## DyAgCu<sub>3</sub>Au (space group Cm)
DFT-PBEsol results
total magnetic moment per atom: 0.80 μB/atom

## V<sub>3</sub>Cr<sub>4</sub> (space group R-3), Ti<sub>Cr</sub> center (next to 8 Cr), 1 in every 16 substituted
DFT-HSE06 results
remark: doubtful: it relaxed to a cell whose proportions differ from the given one's by over 8%
density of electronic states g(E) within roughly 0.4 eV on either side of the Fermi level: 0.648 states/eV per atom

## CuSeO<sub>4</sub> (copper(II) selenate) (space group P-1)
DFT-r2SCAN results
a-axis length: 4.819 Å
unit cell dimension b: 5.081 Å
lattice parameter c: 7.371 Å

## orthorhombic cadmium orthostannate, C<sub>O</sub> center (5-fold site), 1 in every 16 substituted
DFT-HSE06 results
calculated maximum gap around the Fermi energy: 1.234 eV
calculated HOMO-LUMO gap: 1.234 eV
total spin moment per cell: 2 μB
largest atomic spin magnetic moment: 1.036 μB

## RuB (ruthenium monoboride), (10-10) film, t ≈ 12 Å, outermost B atoms replaced with P
DFT-PBEsol results
calculated band-gap energy: 0.00 eV

## Zr<sub>5</sub>Ge<sub>3</sub> (space group P6<sub>3</sub>/mcm)
optB88-vdW results
density of electronic states g(E) within roughly 0.4 eV on either side of the Fermi level: 0.548 states/eV per atom

## NaAlSe<sub>2</sub> (space group C2/m), neutral V<sub>Al</sub> center, 32-site supercell
TASK results
total spin moment per cell: 0.998 μB
largest atomic spin magnetic moment: 0.222 μB

## Ti<sub>2</sub>Hf<sub>3</sub>C<sub>3</sub>N<sub>2</sub> (space group R3m)
DFT-PBEsol results
density of electronic states g(E) within roughly 0.4 eV on either side of the Fermi level: 0.252 states/eV per atom

## Ti3VTe8 (space group R-3m), sheet, 2 layers
vdW-DF-cx results
density of electronic states g(E) within roughly 0.2 eV on either side of the Fermi level: 0.609 states/eV per atom
spin polarization near the Fermi level: 44.71 %
largest atomic spin magnetic moment: 1.532 μB

## Cd<sub>3</sub>Zn<sub>3</sub>S<sub>4</sub>Te<sub>2</sub> (space group Cm), neutral V<sub>Cd</sub> center (site 3 of 3), 36-atom supercell, referenced to the pure elements
SevenNet-l3i5+D3(BJ) (machine-learned potential) results
E<sub>f</sub>: 2.27 eV

## InGa2Al4P7 (space group Imm2), neutral In-on-P antisite (site 7 of 7), 28-atom cell, from the pure elements
PET-OMat-S (machine-learned potential) results
E<sub>f</sub>: 2.49 eV

## KScSe2 (space group R-3m), (11-20) surface, 9.9 Å film
DFT-r2SCAN results
surface energy: 0.57 J m⁻²